Calculated properties

We ran HSE06 ΔSCF on a Si atom (bonded to 3 C at 1.85 to 1.88 Å; 2.0 Å from the defect's centre; 3.2 Å into the 4H-SiC from the interface at the Si face (0001) of 4H-SiC) at a C vacancy (charge +2; 3.8 Å into the 4H-SiC from the interface at the Si face (0001) of 4H-SiC) in a stack of SiO2 on the polar faces of 4H-SiC (remark: atoms' shifts narrowly missed their lab check; one small model of the interface; the frozen core made Si's shifts 12% too large in test molecules) and found that its Si 2p CLS vs. the mean BE inside defect-free 4H-SiC is 1.17 eV.